3R-molybdenum(IV) selenide (biaxially strained by -0.5% in the (0001) plane) was studied in rev-vdW-DF2, where its strain normal to the (0001) plane equals 0.335 %.
YLuAl2O6 (yttrium lutetium aluminum oxide) [P-3m1, #164] (biaxially strained by +1.6% in the (0001) plane) was studied in DFT (PBE), where its strain normal to the (0001) plane equals -1.656 %.
geikielite (magnesium titanium trioxide) (biaxially strained by -2% in the (0001) plane) was studied in DFT (PBE), where its strain normal to the (0001) plane equals 1.335 %.
Ga6AlN3As4 [R3m] (+2% biaxial strain in the (0001) plane) was studied in DFT (PBEsol), where its strain normal to the (0001) plane equals -1.036 %.
Within DFT-LDA, Al2AsSb [R3m] (+0.75% biaxial strain in the (0001) plane) is found to have a strain normal to the (0001) plane of -0.411 %.
BePdF6 [R-3] (-2.4% biaxial strain in the (0001) plane) was studied in DFT (PBE), where its strain normal to the (0001) plane equals 1.551 %.
GeBi2Sb2Te7 [P3m1] (+1.5% biaxial strain in the (0001) plane) was studied in rev-vdW-DF2, where its strain normal to the (0001) plane equals -1.684 %.
RuIr3O8 (ruthenium iridium oxide) [R-3, #148] (biaxially strained by -1.6% in the (0001) plane) was studied in DFT (PBE), where its strain normal to the (0001) plane equals 1.161 %.
Ga8P3NAs4 [R3m, #160] (biaxially strained by +1.5% in the (0001) plane) was studied in DFT (PBEsol), where its strain normal to the (0001) plane equals -0.695 %.
paraelectric lithium metaniobate [R-3c, #167] (biaxially strained by -1.5% in the (0001) plane) was studied in DFT-LDA, where its strain normal to the (0001) plane equals 1.241 %.
K2NaCl3 (potassium sodium chloride) [P-3m1, #164] (biaxially strained by -2.4% in the (0001) plane) was studied in DFT (PBE), where its strain normal to the (0001) plane equals 2.063 %.
Within DFT (PBEsol), intermetallic IrCo [R-3m, #166] (biaxially strained by -1.6% in the (0001) plane) is found to have a strain normal to the (0001) plane of 0.793 %.